DFT results

[DFT (r2SCAN)] Pd5B in Cm: unscreened plasma energy of the conduction electrons = 4.75 eV, minimum principal-axis bare plasma energy ħω_p,min = 3.92 eV, Q_LSP (−ε′/ε″) at 633 nm = 0.53, solar absorptivity of the opaque material = 33 %, daylight transmittance of a 10 nm film = 24 %, energy width ΔE of the hyperbolic window = 0.00 eV
[DFT (r2SCAN)] Sc₂La₂O in #123: unscreened plasma energy of the conduction electrons = 3.66 eV, minimum principal-axis bare plasma energy ħω_p,min = 3.48 eV, energy of the lowest plasmon mode = 8.43 eV, Q_LSP (−ε′/ε″) at 633 nm = 0.39, solar absorptivity of the opaque material = 40 %, daylight transmittance of a 10 nm film = 31 %
[DFT (r2SCAN)] Ga₃IrEu₂ in #194: unscreened plasma energy of the conduction electrons = 2.05 eV, minimum principal-axis bare plasma energy ħω_p,min = 1.92 eV, energy of the lowest plasmon mode = 13.88 eV, solar absorptivity of the opaque material = 47 %, daylight transmittance of a 10 nm film = 26 %, energy width ΔE of the hyperbolic window = 0.00 eV
[r2SCAN+rVV10] SnIn₉Te₆ in #87: unscreened plasma energy of the conduction electrons = 2.35 eV, minimum principal-axis bare plasma energy ħω_p,min = 1.75 eV, energy of the lowest plasmon mode = 13.07 eV, solar absorptivity of the opaque material = 41 %, daylight transmittance of a 10 nm film = 12 %, energy width ΔE of the hyperbolic window = 0.00 eV
[DFT (r2SCAN)] pentaniobium trisilicide (Nb₅Si₃) in #140: unscreened plasma energy of the conduction electrons = 3.71 eV, minimum principal-axis bare plasma energy ħω_p,min = 3.65 eV, energy of the lowest plasmon mode = 20.47 eV, solar absorptivity of the opaque material = 43 %, daylight transmittance of a 10 nm film = 25 %, energy width ΔE of the hyperbolic window = 0.00 eV
[DFT (r2SCAN)] La2Ni4AlSi3 in P-4m2: unscreened plasma energy of the conduction electrons = 3.89 eV, minimum principal-axis bare plasma energy ħω_p,min = 2.41 eV, energy of the lowest plasmon mode = 15.06 eV, solar absorptivity of the opaque material = 43 %, daylight transmittance of a 10 nm film = 33 %, energy width ΔE of the hyperbolic window = 0.00 eV
[DFT (r2SCAN)] Sr2Pd6InSi in C2/m: unscreened plasma energy of the conduction electrons = 3.37 eV, minimum principal-axis bare plasma energy ħω_p,min = 2.95 eV, solar absorptivity of the opaque material = 45 %, daylight transmittance of a 10 nm film = 27 %, energy width ΔE of the hyperbolic window = 0.00 eV, average imaginary part of the interband relative permittivity (800–2500 nm) = 26
[DFT (r2SCAN)] AlGa₂Co₃ in #123: unscreened plasma energy of the conduction electrons = 4.32 eV, minimum principal-axis bare plasma energy ħω_p,min = 3.07 eV, solar absorptivity of the opaque material = 48 %, daylight transmittance of a 10 nm film = 31 %, average imaginary part of the interband relative permittivity (800–2500 nm) = 21
[DFT (r2SCAN)] Zn₈Ag₃ in #12: unscreened plasma energy of the conduction electrons = 7.86 eV, minimum principal-axis bare plasma energy ħω_p,min = 6.72 eV, energy of the lowest plasmon mode = 10.97 eV, Q_LSP (−ε′/ε″) at 633 nm = 1.1, solar absorptivity of the opaque material = 19 %, daylight transmittance of a 10 nm film = 17 %
[DFT (r2SCAN)] Cu₂PS₄ in #121: unscreened plasma energy of the conduction electrons = 1.99 eV, minimum principal-axis bare plasma energy ħω_p,min = 1.76 eV, energy of the lowest plasmon mode = 1.18 eV, width of the transparency window above the plasmon = 0.00 eV, solar absorptivity of the opaque material = 78 %, daylight transmittance of a 10 nm film = 88 %
[DFT (r2SCAN)] Ir₃Hf₂Sc in #123: unscreened plasma energy of the conduction electrons = 5.03 eV, minimum principal-axis bare plasma energy ħω_p,min = 3.62 eV, energy of the lowest plasmon mode = 13.84 eV, Q_LSP (−ε′/ε″) at 633 nm = 0.03, solar absorptivity of the opaque material = 42 %, daylight transmittance of a 10 nm film = 27 %
[DFT (r2SCAN)] InMg₄La₁₅ in #123: unscreened plasma energy of the conduction electrons = 3.64 eV, minimum principal-axis bare plasma energy ħω_p,min = 3.40 eV, energy of the lowest plasmon mode = 9.65 eV, Q_LSP (−ε′/ε″) at 633 nm = 0.77, solar absorptivity of the opaque material = 31 %, daylight transmittance of a 10 nm film = 23 %
[DFT (r2SCAN)] SnAl₃Zn₄Ba₂ in #115: unscreened plasma energy of the conduction electrons = 4.72 eV, minimum principal-axis bare plasma energy ħω_p,min = 3.58 eV, energy of the lowest plasmon mode = 11.21 eV, Q_LSP (−ε′/ε″) at 633 nm = 0.17, solar absorptivity of the opaque material = 39 %, daylight transmittance of a 10 nm film = 24 %
[DFT (r2SCAN)] Ni₄LaBaSi₂ in #187: unscreened plasma energy of the conduction electrons = 4.96 eV, minimum principal-axis bare plasma energy ħω_p,min = 1.84 eV, energy of the lowest plasmon mode = 11.91 eV, Q_LSP (−ε′/ε″) at 633 nm = 0.19, solar absorptivity of the opaque material = 43 %, daylight transmittance of a 10 nm film = 36 %
[DFT (r2SCAN)] LaRh2Sn in R-3m: unscreened plasma energy of the conduction electrons = 4.14 eV, minimum principal-axis bare plasma energy ħω_p,min = 3.39 eV, energy of the lowest plasmon mode = 11.15 eV, solar absorptivity of the opaque material = 43 %, daylight transmittance of a 10 nm film = 23 %, energy width ΔE of the hyperbolic window = 0.00 eV
[DFT (r2SCAN)] Zn₆IrRu in #25: unscreened plasma energy of the conduction electrons = 3.76 eV, minimum principal-axis bare plasma energy ħω_p,min = 3.00 eV, energy of the lowest plasmon mode = 16.54 eV, solar absorptivity of the opaque material = 42 %, daylight transmittance of a 10 nm film = 22 %, energy width ΔE of the hyperbolic window = 0.00 eV
[r2SCAN+rVV10] BiIn₄Te₂ in #12: unscreened plasma energy of the conduction electrons = 3.66 eV, minimum principal-axis bare plasma energy ħω_p,min = 2.23 eV, energy of the lowest plasmon mode = 13.00 eV, solar absorptivity of the opaque material = 45 %, daylight transmittance of a 10 nm film = 29 %, energy width ΔE of the hyperbolic window = 0.00 eV
[DFT (r2SCAN)] Zn₁₁Mg₂ in #200: unscreened plasma energy of the conduction electrons = 4.20 eV, energy of the lowest plasmon mode = 12.42 eV, Q_LSP (−ε′/ε″) at 633 nm = 0.30, solar absorptivity of the opaque material = 26 %, daylight transmittance of a 10 nm film = 6 %, average imaginary part of the interband relative permittivity (800–2500 nm) = 70
[DFT (r2SCAN)] PdNi₂Ti₃ in #123: unscreened plasma energy of the conduction electrons = 3.41 eV, minimum principal-axis bare plasma energy ħω_p,min = 1.44 eV, energy of the lowest plasmon mode = 13.47 eV, solar absorptivity of the opaque material = 42 %, daylight transmittance of a 10 nm film = 33 %, energy width ΔE of the hyperbolic window = 0.00 eV
[DFT (r2SCAN)] Ti2Pd9Bi in P4/mmm: unscreened plasma energy of the conduction electrons = 2.48 eV, minimum principal-axis bare plasma energy ħω_p,min = 1.74 eV, solar absorptivity of the opaque material = 37 %, daylight transmittance of a 10 nm film = 11 %, energy width ΔE of the hyperbolic window = 0.00 eV, average imaginary part of the interband relative permittivity (800–2500 nm) = 47
[DFT (r2SCAN)] Zn₂Au₃Mn in #123: unscreened plasma energy of the conduction electrons = 7.77 eV, minimum principal-axis bare plasma energy ħω_p,min = 7.02 eV, Q_LSP (−ε′/ε″) at 633 nm = 1.3, solar absorptivity of the opaque material = 22 %, daylight transmittance of a 10 nm film = 35 %, energy width ΔE of the hyperbolic window = 0.00 eV
[DFT (r2SCAN)] MoFe2Ni in I-4m2: unscreened plasma energy of the conduction electrons = 4.38 eV, minimum principal-axis bare plasma energy ħω_p,min = 3.47 eV, energy of the lowest plasmon mode = 14.80 eV, solar absorptivity of the opaque material = 38 %, daylight transmittance of a 10 nm film = 11 %, energy width ΔE of the hyperbolic window = 0.00 eV
[DFT (r2SCAN)] Ga₃ZnPd₄La₂ in #115: unscreened plasma energy of the conduction electrons = 4.20 eV, minimum principal-axis bare plasma energy ħω_p,min = 3.03 eV, energy of the lowest plasmon mode = 12.04 eV, Q_LSP (−ε′/ε″) at 633 nm = 0.52, solar absorptivity of the opaque material = 35 %, daylight transmittance of a 10 nm film = 36 %
[DFT (r2SCAN)] Hf2Pd3Zn in P4mm: unscreened plasma energy of the conduction electrons = 3.57 eV, minimum principal-axis bare plasma energy ħω_p,min = 2.65 eV, energy of the lowest plasmon mode = 11.72 eV, solar absorptivity of the opaque material = 53 %, daylight transmittance of a 10 nm film = 29 %, energy width ΔE of the hyperbolic window = 0.00 eV